Simulation summary

Crystal  Space group  System  Theory  Remark  Specific surface energy [J/m^2]
CsSn₂Bi₂ (116) surface  I4/mmm  -  r2SCAN+rVV10  perhaps lowered by a distortion  0.30
Mg₃Rh₄Al (110) surface  Im-3m  -  r²SCAN  -  1.83
ScB₃O₆ (100) surface  Ibam  -  r²SCAN  -  0.68
Ca₃Ga₂Ge₄O₁₄ (20-1) surface  C2  -  r²SCAN  -  1.11
MgSn2As2  Cmc21  (023) surface  r2SCAN+rVV10  may be polar  0.61
K₅Na₃Nb₅W₃O₂₄ (010) surface  P1  -  r²SCAN  -  0.87
T2-Nb₅SiB₂ (103) surface  -  -  r²SCAN  -  2.91
Ag2AsSe3  P-1  (01-1) surface  r²SCAN  perhaps lowered by a distortion  0.15
Ag2NiF6  P42/mnm  (103) surface  r²SCAN  -  0.44
BaO₃ (120) surface  Aea2  -  r2SCAN+rVV10  may be polar  0.78
AgAsO₂ (001) surface  C2  -  r²SCAN  -  0.35
Zr₃VFe₈ (10-11) surface  R3m  -  r²SCAN  -  2.37